{"compound": "CaCuO2", "space_group": "P4/mmm", "system": "F substituting for O, 1 in 16", "method": "GGA-PBEsol", "density of electronic states g(E) within roughly 0.4 eV on either side of the Fermi level [states/eV per atom]": 0.163}
{"compound": "MgIr2In", "space_group": "P4/mmm", "system": "neutral In vacancy, 32-atom cell, from the pure elements", "method": "HSE06 hybrid DFT", "remark": "doubtful: it includes the strain energy of another functional's geometry", "formation enthalpy [eV]": 4.64}
{"compound": "Fe4CoPt3", "space_group": "I4/mmm", "system": "(100) facet, t_film = 5.6 Å", "method": "r2SCAN meta-GGA", "density of electronic states g(E) within roughly 0.2 eV on either side of the Fermi level [states/eV per atom]": 0.827, "spin polarization around the Fermi energy [%]": -58.07, "largest atomic spin magnetic moment [μ_B]": 3.396}
{"compound": "Mg4In5Ga", "system": "(001)-cut slab, ≈14-Å-thick layer, indices in the ordered crystal's lattice basis", "method": "HSE06 hybrid DFT", "remark": "doubtful", "density of electronic states g(E) within roughly 0.2 eV on either side of the Fermi level [states/eV per atom]": 0.319}
{"compound": "CaCu2P2", "space_group": "I4/mmm", "system": "neutral missing copper atom, 25-atom cell, chemical potentials of the pure elements", "method": "HSE06 hybrid DFT", "remark": "doubtful: it includes the strain energy of another functional's geometry", "formation enthalpy [eV]": -0.10}
{"compound": "YNi3Cu2", "space_group": "P6/mmm", "system": "aluminum-for-nickel substitution, substitution level 1/18", "method": "r2SCAN meta-GGA", "density of electronic states g(E) within roughly 0.4 eV on either side of the Fermi level [states/eV per atom]": 0.691}
{"compound": "K2HOCl", "space_group": "P2_1/m", "system": "(010) facet, t_film = 8.3 Å", "method": "GGA-PBEsol", "ionization energy [eV]": 4.76}
{"compound": "LuAlNb2O8", "space_group": "P1", "system": "neutral missing niobium atom (5-fold site), periodic cell with 36 atoms", "method": "GGA-PBEsol", "remark": "doubtful: it relaxed to a cell whose proportions differ from the given one's by over 8%", "total magnetic moment per cell [μ_B]": 5, "largest atomic spin magnetic moment [μ_B]": 1.175}
{"compound": "Pt2Cu4Al9", "space_group": "R3", "method": "r2SCAN+D3(BJ)", "density of electronic states g(E) within roughly 0.4 eV on either side of the Fermi level [states/eV per atom]": 0.217}
{"compound": "RaCa2As2", "space_group": "P-3m1", "system": "(10-11) facet, t_film = 11.2 Å", "method": "r2SCAN+SOC", "remark": "doubtful: it includes the strain energy of another functional's geometry", "surface energy σ [J m⁻²]": 0.47}
{"compound": "HfCoSi2", "space_group": "Cmcm", "system": "(001) facet, t_film = 13.6 Å", "method": "r2SCAN meta-GGA", "mean nearest-neighbour (NN) spacing [Å]": 2.349, "separation of the film's two opposite outermost atomic planes [Å]": 11.86, "shortest interatomic distance [Å]": 2.115}
{"compound": "Fe2Co3Ni4", "space_group": "C2/m", "method": "MEAM (force field)", "remark": "doubtful: it relaxed to a cell whose proportions differ from the given one's by over 8%; without LO-TO splitting", "maximum zone-center phonon frequency (no LO-TO splitting) [cm⁻¹]": 309}
{"compound": "BiAs7Se12", "space_group": "Pm", "method": "r2SCANh", "remark": "doubtful: it includes the strain energy of another functional's geometry", "ΔE_mix vs. Pnma Bi2Se3 and Pnma As2Se3 [meV per atom]": 9.164}
{"compound": "BaAuSbTe3", "space_group": "P2_1/m", "system": "arsenic-for-tellurium substitution (next to 1 Au and 2 Sb), substitution level 1/12", "method": "GGA-PBEsol", "substitution energy E_sub [eV]": 0.72}
{"compound": "FePt3", "space_group": "P4/mmm", "system": "Co substituting for Pt (site 2 of 2), 1 in 24", "method": "HSE06 hybrid DFT", "remark": "doubtful", "total magnetic moment per cell [μ_B]": 3.155}
{"compound": "MoSi2C3", "space_group": "P6_3mc", "system": "nitrogen-for-carbon substitution (next to 3 Mo and 1 Si), substitution level 1/24", "method": "OFR2", "remark": "doubtful: it includes the strain energy of another functional's geometry", "substitution energy E_sub [eV]": -1.50}